According to r²SCAN+rVV10, the band of the O-H stretch of hydrogen-bonded OH bonded to Si (one mode per cell) at the reacting site after the step O-H* + Hf(MeCp)2Me(OMe) → O-Hf(MeCp)2Me* + MeOH on low-cristobalite SiO₂(101) (single-silanol coverage: 4.9 nm⁻²) (1.6 nm² supercell) (remark: such values missed their lab check in r2SCAN+rVV10; the product may have lower forms) has a harmonic frequency of 3594 cm⁻¹ and a harmonic wavenumber ν̃ of the deuterated analogue (D instead of H) of 2618 cm⁻¹.